Simulation summary

PBEsol predicts that Sb_{i} diffusion in cubic diamond (C) (path: the lowest for long-range travel, charge 0) (remark: a rival form or path lies close; the same calculation in r2SCAN missed its lab check) has a lowest eigenvalue of the saddle-point elastic dipole tensor relative to the orientation-averaged ground state (positive for lattice expansion) of -38.9 eV, an intermediate principal value of the saddle-point elastic dipole tensor relative to the orientation-averaged ground state (positive = expansive) of -0.9 eV and a largest eigenvalue of ΔP_ij = P_ij(saddle) − ⟨P_ij(ground state)⟩ averaged over orientations (positive for lattice expansion) of 49.9 eV.